Formula & Space group & System & Functional & ⟨δ⟩ relative to Ru metal [mm/s] \\
\hline
monoclinic Ru4Sr7O19 & C2/m & Mössbauer signal from 99Ru nuclei & DFT (r2SCAN) & 0.31 \\
monoclinic Ru6Nb5Sc & P2/m & Mössbauer signal from 99Ru nuclei & DFT (r2SCAN) & 0.02 \\
tetragonal Ru4FeHf5 & P4/mmm & Mössbauer signal from 99Ru nuclei & DFT (r2SCAN) & -0.08 \\
Hf2WRu5B2 & P4/mbm & 99Ru Mössbauer spectrum & DFT (r2SCAN) & -0.13 \\
Zr3Ru4Sb & R-3m & 99Ru Mössbauer spectrum & DFT (r2SCAN) & -0.36 \\
tetragonal Ru4FeV5 & P4/mmm & Mössbauer signal from 99Ru nuclei & DFT (r2SCAN) & 0.09 \\
orthorhombic Ga4IrRu3 & Pmmm & Mössbauer signal from 99Ru nuclei & DFT (r2SCAN) & -0.60 \\
ScRuAs & Ima2 & 99Ru Mössbauer spectrum & DFT (r2SCAN) & -0.53 \\
orthorhombic Ru2GeAs & Pmc21 & Mössbauer signal from 99Ru nuclei & DFT (r2SCAN) & -0.61 \\
Sc6Ru5As & Immm & 99Ru Mössbauer spectrum & DFT (r2SCAN) & -0.11 \\
orthorhombic RuNbGe & Ima2 & Mössbauer signal from 99Ru nuclei & DFT (r2SCAN) & -0.34 \\
tetragonal Zn3Ru4 & I4/mmm & Mössbauer signal from 99Ru nuclei & DFT (r2SCAN) & -0.13 \\
orthorhombic Ru7TiO16 & Immm & Mössbauer signal from 99Ru nuclei & DFT (r2SCAN) & -0.24 \\
hexagonal Ru12Sc2P7 & P-6 & Mössbauer signal from 99Ru nuclei & DFT (r2SCAN) & -0.41 \\
orthorhombic Ru3Pr2Ge5 & Ibam & Mössbauer signal from 99Ru nuclei & DFT (r2SCAN) & -0.46 \\
tetragonal RhRu4Ta5 & P4/mmm & Mössbauer signal from 99Ru nuclei & DFT (r2SCAN) & 0.03 \\
tetragonal Ru3CoCa2Si4 & P-4m2 & Mössbauer signal from 99Ru nuclei & DFT (r2SCAN) & -0.26 \\
MgRu2Zn & P4mm & 99Ru Mössbauer spectrum & DFT (r2SCAN) & -0.17 \\
tetragonal Ru5MgSi4 & P4/mmm & Mössbauer signal from 99Ru nuclei & DFT (r2SCAN) & -0.43 \\
cubic Ru7Ti4Sb6 & Im-3m & Mössbauer signal from 99Ru nuclei & DFT (r2SCAN) & -0.53 \\
orthorhombic AlRu6Zr5 & Immm & Mössbauer signal from 99Ru nuclei & DFT (r2SCAN) & -0.15 \\
tetragonal IrRu3Hf4 & I4/mmm & Mössbauer signal from 99Ru nuclei & DFT (r2SCAN) & -0.13 \\
Y6Ru5Au & Immm & 99Ru Mössbauer spectrum & DFT (r2SCAN) & -0.19 \\
Ru3RhAl4 & I4/mmm & 99Ru Mössbauer spectrum & DFT (r2SCAN) & -0.41 \\